First-principles data

Crystal & Space group & Case & Functional & Remark & Ionization potential [eV] \\
\hline
HgIn2S2 & P-3m1 & (0001) surface & r2SCAN & - & 6.41 \\
(110) chalcopyrite BeSiN$_{2}$ surface & I$\bar{4}$2d, #122 & - & r2SCAN & - & 6.37 \\
(001) triclinic Mg$_{2}$Ti$_{3}$O$_{8}$ surface & P$\bar{1}$, #2 & - & r2SCAN & - & 6.39 \\
(10$\bar{1}$1) rhombohedral Rh$_{2}$Sn$_{3}$S$_{3}$ surface & R$\bar{3}$, #148 & - & r2SCAN+rVV10 & - & 4.71 \\
(102) tetragonal BeAl$_{2}$GeN$_{4}$ surface & I$\bar{4}$2m, #121 & - & r2SCAN & - & 5.33 \\
Li3Au5S4 & R-3m & (10-11) surface & r2SCAN & - & 5.02 \\
YAlS3 & Ama2 & (010) surface & r2SCAN+rVV10 & - & 7.20 \\
As2MgO6Ti & P3m1, No. 156 & (11-20) facet & r2SCAN & - & 6.55 \\
HgZn2Te3 & Cmc21 & (110) surface & r2SCAN & - & 5.36 \\
(10$\bar{1}$0) hexagonal CaPo surface & P6$_{3}$/mmc, #194 & - & r2SCAN & - & 5.32 \\
(100) cubic Sc$_{3}$AsSe$_{3}$ surface & I4$_{1}$32, #214 & - & r2SCAN+rVV10 & - & 5.13 \\
(112) tetragonal ordered Na$_{0.5}$Li$_{1.5}$AgSb surface & P$\bar{4}$m2, #115 & - & r2SCAN+rVV10 & - & 3.47 \\
Cl5SmTl2 & Pnma, No. 62 & (101) facet & r2SCAN+rVV10 & 4f levels left out & 6.48 \\
(110) orthorhombic K$_{2}$HfO$_{3}$ surface & Cmcm, #63 & - & r2SCAN & - & 3.63 \\
TlGaGeSiO6 & I41/a & (001) surface & r2SCAN & - & 5.44 \\
(102) tetragonal ordered BeSe$_{0.5}$S$_{0.5}$ surface & I$\bar{4}$2d, #122 & - & r2SCAN+rVV10 & - & 6.48 \\
(100) orthorhombic Sb$_{2}$TeS$_{2}$ surface & Pnma, #62 & - & r2SCAN+rVV10 & - & 5.45 \\
(10$\bar{1}$4) rhombohedral CaGe(BO$_{3}$)$_{2}$ surface & R$\bar{3}$, #148 & - & r2SCAN & - & 6.93 \\
(211) orthorhombic B$_{6}$TeO$_{12}$ surface & Pnnm, #58 & - & r2SCAN & - & 7.47 \\
Cs2TiO3 & Cmce & (010) surface & r2SCAN & - & 3.78 \\
(001) orthorhombic CaCuP$_{3}$ surface & P2$_{1}$2$_{1}$2$_{1}$, #19 & - & r2SCAN & - & 3.68 \\
(010) orthorhombic Cs$_{2}$InAsTe surface & Ima2, #46 & - & r2SCAN+rVV10 & - & 2.93 \\
TlNbSe3 & P212121 & (001) surface & r2SCAN+rVV10 & - & 5.32 \\
(001) beta-CdP$_{2}$ surface & P4$_{3}$2$_{1}$2, #96 & - & r2SCAN & - & 4.83 \\
(121) orthorhombic CdMnO$_{3}$ surface & Pnma, #62 & - & r2SCAN+U & - & 6.55 \\
(0001) trigonal SiSe$_{2}$ surface & P$\bar{3}$m1, #164 & - & r2SCAN+rVV10 & - & 5.95 \\
(10$\bar{1}$) G-Nd$_{2}$Si$_{2}$O$_{7}$ surface & - & - & r2SCAN & 4f levels left out & 5.67 \\
(0001) trigonal Hf(SeO$_{3}$)$_{2}$ surface & P$\bar{3}$, #147 & - & r2SCAN+rVV10 & - & 6.09 \\
(100) monoclinic CsTl$_{3}$Sn$_{4}$TeS$_{5}$ surface & P2$_{1}$, #4 & - & r2SCAN+rVV10 & - & 4.67 \\
CsScO(CO3) & P-62m & (10-10) surface & r2SCAN+rVV10 & - & 5.53 \\
(001) monoclinic HfW$_{2}$O$_{8}$ surface & C2/m, #12 & - & r2SCAN & - & 8.60 \\
(111) cubic K$_{3}$Ga$_{3}$Sn$_{12}$Ge$_{8}$ surface & Pm$\bar{3}$n, #223 & - & r2SCAN & - & 4.54 \\